First-principles data

We ran r2SCAN+rVV10 on tetragonal CoTaW6 (P4/mmm) and found that its enthalpy of formation is 0.10 eV per atom. We ran DFT-PBEsol on tetragonal Ga3U (P4/mmm) (remark: not the ground state) and found that its total magnetic moment per atom is 0.00 μ_B/atom.